Simulation summary

When cubic ordered NaW₀.₅Mo₀.₅O₃ (Fm-3m, no. 225) is calculated with r²SCAN, for the best-conducting or the mean polarisation, the energy ħω_pl of the lowest plasma resonance (highest-conductivity or mean polarisation) is 2.36 eV. When Sn5As2Te2 (P-3m1) is calculated with r²SCAN, for the best-conducting or the mean polarisation (remark: above a zero of ε1 at 0.28 eV that is too damped to count), the energy ħω_pl of the lowest plasma resonance (highest-conductivity or mean polarisation) is 15.28 eV.